Calculated properties

monoclinic SrBi2O4 (#12) by r²SCAN → min. optical phonon freq. at Γ (imag. as negative) 61.62 cm-1, average ε_∞ 4.437, zero-frequency electronic refractive index (directional average) 2.106
GaAlN2 (P4/mmm), at 3 GPa by PET-OMat-S (machine-learned potential) → min. optical phonon freq. at Γ (imag. as negative) 224.8 cm-1
tetragonal CaIr2As2 (#139), on the lattice of SrIr2As2 by PET-MAD-S 1.6 (machine-learned potential) → min. optical phonon freq. at Γ (imag. as negative) 82.69 cm-1
delafossite AgAlO2 (#166), +1.6% biaxial strain in the (0001) plane by r²SCAN → min. optical phonon freq. at Γ (imag. as negative) 99.50 cm-1, mean phonon thermal conductivity κ_ph at a temperature of 300 K 35.76 W m⁻¹ K⁻¹, in-plane (⊥ c) lattice thermal conductivity at 300 K 35.40 W m⁻¹ K⁻¹, c-axis phonon thermal conductivity κ_ph at T = 300 K 36.48 W m⁻¹ K⁻¹, directionally averaged lattice thermal conductivity at 300 K without isotope scattering 36.17 W m⁻¹ K⁻¹
V2BC (Amm2) by GGA-PBEsol → min. optical phonon freq. at Γ (imag. as negative) 272.7 cm-1
trigonal CdHgBe4S6 (#156) by GGA-PBEsol → min. optical phonon freq. at Γ (imag. as negative) 21.41 cm-1
rhombohedral MgCd2ZnTe4 (#160) by GGA-PBEsol → min. optical phonon freq. at Γ (imag. as negative) 23.90 cm-1
cubic FeIr7 (#225) by r²SCAN (remark: not the ground state) → min. optical phonon freq. at Γ (imag. as negative) 91.35 cm-1
α-nitrogen (N), at 1.5 GPa by r2SCAN+D3(BJ) (remark: doubtful: the result may have an error that comes from the set-up or the analysis) → min. optical phonon freq. at Γ (imag. as negative) 38.01 cm-1
orthorhombic Na2HgSiS2Se2 (#42) by GGA-PBEsol → min. optical phonon freq. at Γ (imag. as negative) 28.48 cm-1
tausonite (SrTiO3), +3.38% shear strain between [110] and [001] by GGA-PBEsol → min. optical phonon freq. at Γ (imag. as negative) -100.5 cm-1, average ε_∞ 6.321, zero-frequency electronic refractive index (directional average) 2.514; vs expt.: unstrained SrTiO3 (Pm-3m): electronic permittivity = 6.2 (square of refractive index), refractive index = 2.3977 (at 610 nm)
antiperovskite Sr3SnO by MACE-MPA-0+D3(BJ) (machine-learned potential) → min. optical phonon freq. at Γ (imag. as negative) 79.12 cm-1
trigonal Ga3Al3P2Sb4 (#156), -0.75% uniaxial strain along [11-20] by GGA-PBEsol → min. optical phonon freq. at Γ (imag. as negative) 29.88 cm-1
hexagonal Ti2AlN (#194), +0.5% biaxial strain in the (0001) plane by r²SCAN → min. optical phonon freq. at Γ (imag. as negative) 108.5 cm-1
triclinic GaPOS3 (#1), +1.2% uniaxial strain along [001] by GGA-PBEsol → min. optical phonon freq. at Γ (imag. as negative) 86.58 cm-1, average ε_∞ 4.959, zero-frequency electronic refractive index (directional average) 2.227
hexagonal Sr2NiCuP2 (#187) by HISS → min. optical phonon freq. at Γ (imag. as negative) 95.67 cm-1
orthorhombic HgCd3O4 (#47), +1.5% uniaxial strain along [010] by r²SCAN → min. optical phonon freq. at Γ (imag. as negative) 73.73 cm-1
trigonal Ca3Hf2PbO9 (#164) by r²SCAN → min. optical phonon freq. at Γ (imag. as negative) -213.8 cm-1, average ε_∞ 4.127, zero-frequency electronic refractive index (directional average) 2.031, optical birefringence (extraordinary minus ordinary) 0.007
orthorhombic CuSi2P3 (#44), -2% biaxial strain in the (100) plane by r²SCAN → min. optical phonon freq. at Γ (imag. as negative) 88.94 cm-1, mean phonon thermal conductivity κ_ph at a temperature of 300 K 35.13 W m⁻¹ K⁻¹, directionally averaged lattice thermal conductivity at 300 K without isotope scattering 35.77 W m⁻¹ K⁻¹
trigonal GeZr2S3Se3 (#156) by vdW-DF2 → min. optical phonon freq. at Γ (imag. as negative) 17.12 cm-1
rock-salt InN (Fm-3m), -2.4% biaxial strain in the (110) plane, other dimensions held by GGA-PBEsol → min. optical phonon freq. at Γ (imag. as negative) 302.8 cm-1
In5P4Sb (I-4m2), -3% biaxial strain in the (001) plane by GFN1-xTB (tight binding) → min. optical phonon freq. at Γ (imag. as negative) -28.04 cm-1
BaOsRuO6 (P312) by MACE-MPA-0 (machine-learned potential) → min. optical phonon freq. at Γ (imag. as negative) 72.05 cm-1
cubic RbPN2 (#227) by PET-OMat-S (machine-learned potential) → min. optical phonon freq. at Γ (imag. as negative) -39.60 cm-1
tetragonal LiAlO2 (#122) by r²SCAN → min. optical phonon freq. at Γ (imag. as negative) 304.4 cm-1, average ε_∞ 2.680, zero-frequency electronic refractive index (directional average) 1.637, optical birefringence (extraordinary minus ordinary) 0.018; vs expt.: LiAlO2 (phase not stated): refractive index = 1.6223 (at 589 nm, middle principal value)
monoclinic K2NaInI4 (#10), +1.5% uniaxial strain along [010] by r²SCAN → min. optical phonon freq. at Γ (imag. as negative) 27.17 cm-1, average ε_∞ 3.463, zero-frequency electronic refractive index (directional average) 1.861
orthorhombic Hf2AuB2 (#65) by PET-OMAD-S (machine-learned potential) → min. optical phonon freq. at Γ (imag. as negative) 82.41 cm-1
tetragonal BaCu2P4 (#139) by GGA-PBEsol → min. optical phonon freq. at Γ (imag. as negative) 71.94 cm-1, 300 K lattice-scattering resistivity in the basal plane 59.88 micro-ohm cm, c-axis resistivity due to electron-phonon scattering at 300 K 95.69 micro-ohm cm, electron-phonon coupling strength λ 0.535, electron mean free path at 300 K 7.439 nm
orthorhombic SnPb3STeSe2 (#25) by r²SCAN → min. optical phonon freq. at Γ (imag. as negative) -35.28 cm-1
tetragonal NaBiOTe (#129) by MACE-MPA-0 (machine-learned potential) → min. optical phonon freq. at Γ (imag. as negative) -33.84 cm-1
CsCdBi (P4/nmm), +1.8% shear strain between [100] and [001] by r²SCAN → min. optical phonon freq. at Γ (imag. as negative) 13.72 cm-1
monoclinic ScWN3 (#6) by PET-MAD-S 1.6 (machine-learned potential) → min. optical phonon freq. at Γ (imag. as negative) 161.1 cm-1, mean phonon thermal conductivity κ_ph at a temperature of 300 K 15.11 W m⁻¹ K⁻¹, directionally averaged lattice thermal conductivity at 300 K without isotope scattering 15.16 W m⁻¹ K⁻¹